DFT results

r2SCAN-L predicts that WC-type zirconium monotelluride (-1.2% axial strain in the [11-20] direction) has a density of states within about 0.2 eV of the Fermi level of 0.158 states/eV per atom, a mean Fermi velocity of 2.552 10⁵ m/s, an energy relative to the unstrained cell of 1.065 meV/atom and a uniaxial stress, positive in tension of -1.149 GPa.
DFT-HSE06 gives ZrRb2Br6 (Fm-3m, No. 225) a calculated band gap of 3.9 eV.
PBEsol+SOC predicts that C4H12Br4FeAs (F-43m, No. 216) (under 3 GPa) has a largest spin moment on one atom of 3.619 μB and a largest orbital moment on one atom, in size of 0.066 μB.
DFT-HSE06 gives Zr10PdPt (C2/m) a formation energy of -0.3 eV per atom.